Calculations on ordered Mg0.5Cd0.5S (space group Pmn21) with r²SCAN+rVV10 yield a bulk modulus K of 62 GPa.

With r²SCAN+rVV10, we obtain for KAg2PS4 (space group I-42m) a bulk modulus K of 45 GPa.